crystal, space group, case, functional, remark, result
gas-phase ion-pair formation e⁻ + GeMeCl → GeCl⁺ + CH3⁻ + e⁻, -, -, ωB97M-V//ωB97X-D3(BJ), not checked against measurements, reaction threshold energy from thermochemistry at 0 K 9.97 eV
zinc-blende Si₀.₅Ge₀.₅, -, "F–vacancy complex (Fᵢ–V_{Si}), ordered alloy, total magnetic moment 1 μB for q = 0 and 2 μB for q = -1", DFT-HSE06, "the same atoms are lower as another defect; the spin is unsure; from an extrapolated curve; such barriers missed their lab check, and real ones can be far lower", "ΔEb for electron capture, q = 0 (classical, from potential energy curves along the configuration coordinate) 0.20 eV; classical activation energy for hole capture at charge -1, from the CC diagram 0.51 eV"
"thermal ALD of Ru on Ru(10-15) from Ru(PhEt)(chd), then H2", -, "doses: 10 Pa for 2 s then 100 Pa for 10 s, with 5 s purges, PhEt: ethylbenzene, chd: 1,3-cyclohexadiene", a mean-field microkinetic model on rev-vdW-DF2 (worse than guessing on published processes), "this model missed its lab check; every site acts as a step edge in the model; the precursor already loosens a ligand as it lands; the model has no sink for the precursor's carbon, so any that stays limits growth; the precursor may go on decomposing, so the real window may end far lower; the film may be impure; by-products leave only because the model's crowding weakens their binding", minimum ALD-window substrate temperature (50–400 °C scanned) 50 °C
4H-SiC, -, "Co incorporated on the Si sublattice, 4H polytype, charge -1, spin 2, on the hexagonal site of Si, about Cs symmetry, nucleus: C with 4 Si at 1.88 to 1.89 Å, 4.75 Å from the atom with the most spin, mean of 3 alike", DD-PBE0 on HSE06 geometries, the ground state is unsure, carbon-13 contact hyperfine coupling 3.07 MHz; ¹³C anisotropic hyperfine parameter b (A∥ = a + 2b) 0.62 MHz; ∫(ρ↑ − ρ↓) dV over the atom's Voronoi cell 0.019 electrons
bare Ir(111), -, "Cl atom (bonded to 3 Ir of the surface) of the adsorbed product of the step HfCl4 → HfCl3* + Cl*, coverage 0.98 per nm²", PBEsol ΔSCF on r2SCAN+rVV10 geometries, "its lab check passed, but had no case like this; the product may have lower forms", Cl 2p3/2 core-level binding energy relative to EF (calibrated against one experimental peak) 198.88 eV
amorphous InGaZnO₄ (a-InGaZnO₄), -, "O atom (bonded to 1 In, 1 Ga and 2 Zn at 1.91 to 2.35 Å), quenched structure 7, no defects", DFT-r2SCAN, such values missed their lab check; a learned potential made the glass, C_Q (e²qQ/h) of ¹⁷O -1.25 MHz; quadrupolar asymmetry parameter ηQ 0.69
4H-SiC (P63mc) with Ge on 2.08% of the C sites (1.0×10²¹ cm⁻³), -, "periodic array of neutral dopants, site beside 4 Si (quasi-cubic), at the undoped r2SCAN lattice, site symmetry 3m, no spin-orbit coupling", LAK on r2SCAN geometries, "not checked against measurements; another form is close in energy, and other methods may prefer it", electron–dopant scattering potential (rms matrix element × cell volume) for states 1.18 Å⁻¹ apart and 0.00 eV from the band edge 42 eV Å³
solid Si3O3Cl6 (SMILES Cl[Si]1(Cl)O[Si](Cl)(Cl)O[Si](Cl)(Cl)O1), -, "molecular crystal, SG P-1, 2 f.u./primitive cell", rev-vdW-DF2, this method missed its lab check on differences between like compounds; this functional's sublimation energies depend on the pseudopotentials, electronic energy change on sublimation (no vibrational terms) 84.0 kJ/mol; molar enthalpy of sublimation at T = 298 K 79.3 kJ/mol; crystal dissociation energy into unrelaxed monomers 84.3 kJ/mol; conformational energy change from the in-crystal to the relaxed gas-phase geometry -0.3 kJ/mol
gaseous NiCl(NCMe), -, name: (acetonitrile)chloronickel, ωB97M-V//ωB97X-D3(BJ), not checked against measurements, adiabatic ionisation energy 7.72 eV
amorphous porous organosilicate (SiCOH) with a 2:3 molar ratio of methyl groups to silicon (Si₂₇C₁₈O₄₅H₅₄ structural model), -, "one Kr atom, lowest-energy solute site in one amorphous cell, centred 3.05 Å from the nearest atom of the solute-free host, minimum solute–host separation r(Kr–H) = 3.11 Å", rev-vdW-DF2 on r2SCAN+rVV10 geometries, not checked against measurements; the glass is a bond-switching model, "insertion energy (from the gas phase, negative when bound) -0.22 eV"
wurtzite InN, P63mc, "Ge on In's site, with the pure elements as reservoirs", DFT-HSE06, an unsure finite-size correction; not checked against measurements, formation energy for EF in the middle of the band gap -1.59 eV; preferred defect charge q with the electron chemical potential at mid-gap 1 e; formation energy at the VBM for charge state +1 -1.93 eV
monoclinic ZrO₂, "P2₁/c, No. 14", W interstitial defect, DD-RSH-CAM, -, nearest-neighbor W-O distance (charge state +6) 1.85 Å; nearest-neighbor W-O distance (charge state +5) 1.89 Å; nearest-neighbor W-O distance (charge state +3) 2.04 Å; nearest-neighbor W-O distance (charge state +2) 2.06 Å; nearest-neighbor W-O distance (charge state +1) 2.10 Å; nearest-neighbor W-O distance (charge state 0) 2.10 Å
gas-phase reaction TeH(NEt2) → Te + HNEt2, -, -, ωB97M-V//PBE0-D3(BJ), not checked against measurements; the products need a change of spin, enthalpy of activation at 298 K (one step) 137.5 kJ/mol; one-step activation free energy at 298 K and 1 bar 139 kJ/mol; one-step activation free energy at 500 K and 1 bar 140 kJ/mol; one-step activation free energy at 700 K and 1 bar 142 kJ/mol
the asymmetric 83° grain boundary (1 0 -1)/(-3 3 -2) in C11b MoSi2, -, -, r2SCAN + Landauer transport, "this method missed its lab check on pure metals' clean boundaries; sensitive to the cell, as the crystal has few channels", "resistance-area product 36.6 fΩ m²; electron reflection coefficient R (mean), (1 0 -1) side incidence 82.3 %; electron reflection coefficient R (mean), (-3 3 -2) side incidence 81.1 %; ballistic Landauer conductance per unit area 0.02231 ×10¹⁵ S/m²"
AlN(0001) with 75% NH₂ and 25% NH₃ on the top-layer Al sites, -, "Al atom (bonded to 3 C, and to N of the surface) of intact adsorbed AlMe3, surface concentration Γ = 1.00 nm⁻²", PBEsol ΔSCF on r2SCAN+rVV10 geometries, not checked against measurements; the slab has an unscreened polarization field, core-level shift (CLS) of Al 2p3/2 relative to aluminum coordinated to 3 C in the free AlMe3 molecule -3.10 eV
"2L WSe₂ (R-type, midpoint of the AbA BcB → AbA CaC path)", -, "at 4 GPa vertical pressure, sites listed from the bottom up, capitals for anions", optB86b-vdW, not checked against measurements; sensitive to the choice of valence shells, stacking energy (enthalpy) relative to AbA BcB 41.14 meV per unit cell; interlayer gap Δz between the interfacial atomic planes 2.955 Å
N_i at the Σ5(310)[001] STGB in L1_2 Al₃Sc, -, solute coverage 1.89 atoms/nm², LAK + Landauer transport, the same calculation in r2SCAN missed its lab check on pure metals' clean boundaries; may not be converged, solute-induced increase in specific grain boundary resistance 0.46 fΩ m²; resistance-area product 2.27 fΩ m²; average probability of electron reflection 56.7 %; ballistic Landauer conductance per unit area 0.2495 ×10¹⁵ S/m²
MoO₂Cl₂ on the hydroxylated (001) facet of anatase-phase TiO₂ carrying 4.7 terminal OH groups per nm², -, molecularly adsorbed at 0.78 per nm², RPA+rSE@PBEsol//r2SCAN+rVV10, "not checked against measurements; distant slab atoms move, so it may depend on the cell's size; the real surface's reconstruction is left out", "adsorption energy, negative when adsorption is favourable -1.79 eV"
N in bcc Mo (at the Σ3 (110) twist GB), -, "interstitially segregated, 2.37 solute atoms per square nanometre", r2SCAN + Landauer transport, this method missed its lab check on pure metals' clean boundaries; may not be converged, solute-induced increase in specific grain boundary resistance 0.162 fΩ m²; resistance-area product 0.922 fΩ m²; average probability of electron reflection 51.6 %; ballistic Landauer conductance per unit area 0.5597 ×10¹⁵ S/m²
quartz (SiO₂), "P3₂21, No. 154", "Bi incorporated on the Si sublattice, global-minimum configuration found for each charge state", DFT-HSE06, a doubtful state; not checked against measurements, "hydrostatic strain-induced shift in formation energy for charge state q = -1 at ΔV/V = -1.5%, with EF at the valence band maximum 103 meV; hydrostatic strain-induced shift in formation energy for charge state q = -1 at ΔV/V = +1.5%, with EF at the valence band maximum -100 meV; formation energy at -2% (001) biaxial strain relative to the unstrained crystal, charge state -1, Fermi level at the valence band maximum 308 meV; formation energy at +2% (001) biaxial strain relative to the unstrained crystal, charge state -1, Fermi level at the valence band maximum -282 meV; formation energy at -1% strain under [100] uniaxial stress relative to the unstrained crystal, charge state -1, energetically most favourable orientation, Fermi level at the valence band maximum 22 meV; formation energy at +1% strain under [100] uniaxial stress relative to the unstrained crystal, charge state -1, energetically most favourable orientation, Fermi level at the valence band maximum -110 meV"
"zinc- and molybdenum-codoped wurtzite AlN, with 6.25% and 2.08% of cation sites occupied, respectively", -, "relaxed lattice parameters and positions (zero stress), one Al₄₄Zn₃MoN₄₈ SQS, no configurational averaging", DFT (LDA), -, static dielectric tensor component ε11 = ε22 at constant strain (3 ∥ c) 8.74; static dielectric constant along c at fixed strain 10.93
gas-phase dissociative electron attachment e⁻ + SbH2(OEt) → SbH2⁻ + OEt, -, -, CCSD(T)//ωB97X-D3(BJ), not checked against measurements; a structure keeps a stray imaginary mode, reaction threshold energy from thermochemistry at 0 K 1.47 eV
beta-Si3N4, P63/m, "Sb on N's site, charge -3, spin 1/2, on the N site with 3 Si at a mean 1.74 Å, about C1 symmetry, nucleus: N with 3 Si at 1.71 to 1.78 Å, 4.25 Å from the atom with the most spin", DFT-HSE06, this charge is never the stable one, principal component of A(¹⁴N) with the smallest absolute value 12.5 MHz; ¹⁴N principal hyperfine coupling constant (middle by magnitude) 12.7 MHz; principal ¹⁴N hyperfine coupling constant of largest magnitude 18.2 MHz; core-polarization contribution to the ¹⁴N isotropic hyperfine coupling constant -1.53 MHz
gas-phase reaction TaCl4(OtBu) → TaCl3(OtBu) + Cl, -, -, a collision-limit estimate on ωB97M-V//PBE0-D3(BJ), not checked against measurements, "log10 k∞ (s⁻¹), upper bound, 200 °C -23.4; log10 k∞ (s⁻¹), upper bound, 300 °C -16.2; log10 k∞ (s⁻¹), upper bound, 400 °C -11.2"
surface reaction BCl(ads) → B(ads) + Cl(ads) on W(110), -, -, harmonic transition-state theory on r2SCAN+rVV10//rev-vdW-DF2, the same calculation in rev-vdW-DF2 missed its lab check on barriers, "log10 of the forward rate constant in s⁻¹ at 200 °C 6.4; log10 of the forward rate constant in s⁻¹ at 300 °C 7.4; log10 of the forward rate constant in s⁻¹ at 400 °C 8.1; log10(k_rev/s⁻¹) at 300 °C, per site at unit coverages 1.6"
diamond cubic Si, "Fd-3m, No. 227", "Au substitutional, spin magnetic moments of 1 and 0 μB in charge states 0 and -1, respectively", HISS, "the spin is unsure; a lower electronic state was found; from an extrapolated curve; such barriers missed their lab check, and real ones can be far lower", "ΔEb for electron capture, q = 0 (classical, from potential energy curves along the configuration coordinate) 0.50 eV; classical activation energy for hole capture at charge -1, from the CC diagram 0.58 eV"
gaseous B(CF3)3, -, -, PBE0-D3(BJ), -, "d(B-C), centre to ligand 1.604 Å; IAO net atomic charge on the central boron atom 0.27 e; Q_Bader of the central B 1.97 e"
amorphous HfO2 with 6.7 OH per nm², -, "methoxo(methyl)bis(methylcyclopentadienyl)hafnium adsorbed, 1.19 nm² cell, gas at 10 Pa", transition-state theory on r2SCAN+rVV10, not checked against measurements; one patch of a glass that a learned potential made, "log10 of the fractional coverage of physisorbed or chemisorbed intact molecules in equilibrium with the gas at 250 °C, not counting reactions -1.2"
gaseous InMe(AsH3), -, name: (arsine)(methyl)indium, ωB97M-V//ωB97X-D3(BJ), -, spin multiplicity of the lowest electronic state 1
"polar orthorhombic (Pca21) Hf0.5Zr0.5O2 with Al on 6.25% of the cation sites, Sc on 6.25% of the cation sites and compensating vacancies on 3.12% of the O sites", -, "stress-free, one quasi-random Hf14Zr14Al2Sc2O62 cell, uniform polarization reversal with oxygen crossing the cation planes, through Pbcm", DFT-PBEsol, the same calculation in r2SCAN+rVV10 missed its lab check; a more distorted form of the stress-free polar phase is lower; real films switch at far lower fields, "intrinsic coercive field from the maximum slope of the switching path, forward 15.8 MV/cm; intrinsic Ec from the steepest slope of the path (backward) 14.8 MV/cm"
the gas-phase dissociation IrCp(C2H4)2 → Ir(C2H4)2 + Cp, -, -, B2GP-PLYP-D3(BJ)//ωB97X-D3(BJ), not checked against measurements, bond dissociation energy (BDE) at 0 K 4.03 eV
Al, "Fm-3m, No. 225", slip by 1/6[11-2] on (111), RPBE on r2SCAN geometries, not checked against measurements, "unstable SFE with out-of-plane relaxation only 155 mJ/m²; generalized stacking fault energy (GSFE) at the end of the slip path, relaxed only normal to the fault plane 118 mJ/m²"